{"formula": "Cr1 Ga1 Se3", "sg": "Cmc2_1", "xc": "r²SCAN+rVV10", "conduction-band effective mass along a [m_e]": 4.4, "electron effective mass along c [m_e]": 7.5, "electron effective mass along the b axis [m_e]": 9.0}
{"formula": "Cu2 Nd2 O5", "sg": "Pbam", "xc": "r²SCAN shifted to the HSE06 gap", "refractive index extrapolated to infinite wavelength": 2.38, "electronic dielectric constant": 5.66, "real part of the complex refractive index at 589 nm": 2.53, "long-wavelength Δn": 0.268, "birefringence value (Δn) at λ = 589 nm": 0.365, "Abbe number": 10}